Computed values

We ran DFT-r2SCAN on Cu₄CaSrGe₂ (space group P6̄m2) and found that its ε_1 at 633 nm is -5.0 and its imaginary part of the dielectric constant at a wavelength of 633 nm is 13. We ran DFT-r2SCAN on ZnPt₃SrB (space group P6/mmm) and found that its ε_1 at 633 nm is -7.8 and its imaginary part of the dielectric constant at a wavelength of 633 nm is 18.